DFT results

r2SCAN run on hexagonal NPbScTi in P6₃mc, No. 186 finished: calculated band gap = 0.00 eV
WC run on tetragonal AlInNi₂Ta₂ in P-4m2, No. 115, in the Ta₂Pt₂AlIn lattice finished: calculated band gap = 0.17 eV
HSE06+D3 run on cubic Xe in Fm-3m, No. 225, P = 8 GPa finished: calculated band gap = 6.89 eV [observed: Xe (solid) at ambient pressure: band gap = 9.28 eV (Wannier exciton series limit, exciton absorption spectra)]
revTPSS run on Ba2Al3InO8 in P3, on the lattice of Ba2Al3GaO8 finished: calculated band gap = 3.22 eV